DFT results

compound, symmetry, case, method, result
Mg9LaSc2, "C2/m, no. 12", "neutral magnesium vacancy (VMg) (10-fold site), cell size N_atoms = 36", BEEF-vdW, density of states within about 0.4 eV of the Fermi energy 0.967 states/eV per atom
BaPd2Au(10-10) slab, "R-3m, no. 166", 4.0-Å-thick slab, DFT-HSE06, calculated bandgap energy 0.00 eV